DFT results

short-circuited TiN(111)/Hf0.5Zr0.5O2(001)/TiN(111) capacitor with a polar Pca2_1 film and Ti-terminated electrodes, 8 cation planes thick, ordered alloy, rock-salt TiN strained to fit the film, abrupt single-domain model, polarization counted from cubic fluorite, with 1/6 O removed for each outermost cation at its top interface, polarized toward the top interface / r2SCAN+rVV10 (remark: not checked against measurements) / out-of-plane strain εzz in the middle of the film (vs. bulk at the same in-plane lattice constants): 0.2 % / mean out-of-plane polar cation–anion displacement δz in the bulk crystal: 0.29 Å
short-circuited thin-film capacitor of (001)-oriented P4mm BaTiO3 contacted by the VO2 planes of two SrVO3(001) electrodes, 17 cation planes with BaO outermost, SrVO3 (Pm-3m perovskite) strained to the film's in-plane cell, sharp-interface monodomain model / r2SCAN+rVV10 (remark: not checked against measurements) / out-of-plane strain εzz in the middle of the film (vs. bulk at the same in-plane lattice constants): -0.7 % / mean out-of-plane polar cation–anion displacement δz in the bulk crystal: 0.14 Å